formula, symmetry, case, theory, remark, valence band maximum below the vacuum level [eV]
Th2S2SeH2, No. 166, "two-dimensional (2D) nanosheet, thickness of 3 layers", rVV10, -, 7.21
SrGa2Si2, No. 164, "(11-20) facet, 8.4 Å slab", sX-LDA, doubtful: this k-mesh is coarse for a metal, 3.48
MgSn4Te5, R-3m, "(11-20) surface, 4.4 Å film", HSE03, -, 5.25
CsBaIrH6, No. 216, "(110) facet, 5.8 Å slab", DFT-PBEsol, -, 4.01
Ga5As4Sb, I-4, "(100) surface, 18.2 Å film", DFT-PBEsol, -, 4.75
Y2CF2, -, "(11-20) film, about 7 Å thick (on the ordered crystal's own axes), with Sc for the outermost Y", hybrid DFT (HSE06), -, 4.24
LuBiO4, P21/c, "(001) surface, 7.6 Å film", DFT (r2SCAN), -, 6.50
Tl2ZnF4, No. 139, "(100) facet, 6.2 Å slab", DFT (r2SCAN), -, 6.17